formula	space group	system	measured	theory	remark	result
CuCdAlS₃	C222₁, #20	(110) slab	-	r2SCAN+rVV10	-	ionization energy (IE) calculated with a semilocal XC functional 5.15 eV; electron affinity χ from a semilocal functional 3.64 eV
LaYO2(O2)	Cm	(010) surface	-	r²SCAN	-	r2SCAN-calculated energy of nondissociative adsorption of H₂ -0.12 eV
TiTa2O6	P-1	-	-	r²SCAN	-	heat of formation -3.04 eV/atom
Sr₁₂LaCu₁₂Sc₁₁Se₃₆	C2/m, #12	-	-	HSE	-	computed bandgap energy 1.60 eV
NaAu₂Si	Pnma, #62	(201) slab	-	r²SCAN	-	E_vac − EF 4.01 eV
ZrNb2C2	Immm	(103) surface	-	the study of adsorption in HSE06+D4 (starting from r2SCAN's structures)	-	ΔE_O* (HSE06+D4) -2.75 eV
NaSr₂Nb₂O₇	I4/mmm, #139	(101) slab	-	r²SCAN	-	E_vac − EF 1.42 eV
ScInS₃	Cmc2₁, #36	-	-	r2SCAN+rVV10	-	heat of formation -1.44 eV/atom
Ti₃N₂	C2/m, #12	(401̄) slab	-	r²SCAN	-	specific surface energy 2.12 J m⁻²
rock-salt InTe	-	neutral In-site vacancy	-	r2SCAN+rVV10	-	ΔM_tot per vacancy 0.00 Bohr magnetons
Sr₂Bi₂S₅	P3̄m1, #164	-	-	HSE	-	computed Eg (direct) 1.79 eV; computed fundamental gap including spin–orbit effects 1.17 eV
Mg4Al	C2/m	(10-1) surface	-	r2SCAN+rVV10	-	specific surface energy 0.78 J m⁻²
RbSc₃Te₄	P6₃/mmc, #194	-	-	r²SCAN	-	K0 44 GPa
Co3Al3Si	R-3m	-	-	r²SCAN	-	K0 173 GPa
ZrZn₂Ga	P4/mmm, #123	(111) slab	-	r²SCAN	on (111), next to Zr	Ea(H₂O* dissociation, r2SCAN) 0.50 eV; ETS(H₂O dissociation, r²SCAN) -0.231 eV
BaCdS2	Pnma	-	-	the study of doping limits (r2SCAN+rVV10, against HSE06's band edges)	-	n-type Fermi-level limit below EC 0.29 eV; Fermi-level limit for hole doping, measured upward from the top of the valence band 0.15 eV
A15 Nb3Pt	Pm-3n	(210) surface	-	r²SCAN	-	E_vac − EF 4.10 eV
Sr₄CaO₅	R3̄m, #166	-	-	DD-RSH-CAM with spin-orbit coupling	-	computed DD-RSH-CAM direct–fundamental gap difference Eg,dir − Eg 0.14 eV
Sc₅TiN₆	C2/m, #12	interstitial O atom	-	r²SCAN	-	binding energy of a single interstitial O atom -0.17 eV; lattice volume expansion due to a single oxygen interstitial 14.1 Å^3; change in total magnetization of the cell upon insertion of one O atom 0.00 Bohr magnetons
PrCd₃P₃	P6₃/mmc, #194	neutral Cd-site vacancy, at the Cd-rich extreme	-	r²SCAN	-	formation energy 1.26 eV
ZnGaAlS4	I-4	-	-	r2SCAN+rVV10	-	magnetic moment per atom 0.00 μ_B/atom
Ba₃Au₂	R3̄, #148	-	-	GGA-PBEsol	-	volume per atom 35.9 A^3/atom
SrSe₃	P4̄2₁m, #113	(100) slab	-	r²SCAN	-	specific surface energy 0.33 J m⁻²
K₂(NO₂)(NO₃)	P1, #1	-	-	r²SCAN	-	K0 15 GPa
Zr₄CuO₂	Cmcm, #63	(010) slab	-	r²SCAN	-	specific surface energy 1.71 J m⁻²
BaPd₃Cu₂	P6/mmm, #191	(213̄0) slab	-	GGA-PBEsol	-	specific surface energy 1.32 J m⁻²
Sc₅Hf₅Si₆	Amm2, #38	-	-	r2SCAN+rVV10	-	volume per atom 18.5 A^3/atom
Nd₃HoZr₄O₁₄	R3̄m, #166	-	-	r²SCAN	-	G 95 GPa; Young modulus 242 GPa
MgMn2O4	I41/amd	-	MgMn2O4 (phase not stated): saturation moment per atom 0.029 μB (4.2 K, approximate)	r2SCAN+U	-	magnetic moment per atom 0.00 μ_B/atom
chalcopyrite CuBSe2	I-42d	-	-	r2SCAN+rVV10	-	surface energy of the most stable (001) termination 0.569 J m⁻²
Sc₃Ga₅O₁₂	Ia3̄d, #230	-	-	r²SCAN	-	D_calc 5.26 g/cm3; ΔE vs. competing phases 51 meV per atom; cohesive energy of the solid 5.72 eV/atom
Pd15AgSn4	P4/mmm	(115) surface	-	r²SCAN	-	specific surface energy 1.24 J m⁻²